DFT results

formula & theory & remark & 0 K bond dissociation energy [eV] \\
\hline
CoF(NH$_2$) + F channel of gas-phase CoF$_2$(NH$_2$) dissociation & B2GP-PLYP-D3(BJ)//ωB97X-D3(BJ) & not checked against measurements & 3.23 \\
the gas-phase dissociation CuF2 → CuF + F & r²SCAN-D4//ωB97X-D3(BJ) & not checked against measurements & 4.03 \\
the gas-phase dissociation ZrCl(OMe)3 → ZrCl(OMe)2 + OCH3 & r²SCAN-D4//ωB97X-D3(BJ) & not checked against measurements & 4.67 \\
gas-phase dissociation SnMe3(SiH3) → SnMe2(SiH3) + CH3 & ωB97M-V//ωB97X-D3(BJ) & not checked against measurements & 2.91 \\
gas-phase dissociation Zn(CH2SiMe3)Cl → Zn(CH2SiMe3) + Cl & B2GP-PLYP-D3(BJ)//ωB97X-D3(BJ) & not checked against measurements & 4.61 \\
gas-phase dissociation AlMe(SH) → AlMe + SH & PBE0-D3(BJ)//ωB97X-D3(BJ) & not checked against measurements & 2.71 \\
OsO + Cl channel of gas-phase OsOCl dissociation & r²SCAN-D4//ωB97X-D3(BJ) & not checked against measurements; a ground state's spin is unsure; lacks the spin-orbit correction & 4.53 \\
SnClI + I channel of gas-phase SnClI$_2$ dissociation & PBE0-D3(BJ)//ωB97X-D3(BJ) & not checked against measurements & 1.04 \\